DFT results

According to DFT (r2SCAN), hexagonal AcMg6Au4 (space group P-6m2) has a V/N of 21.2 Å³/atom.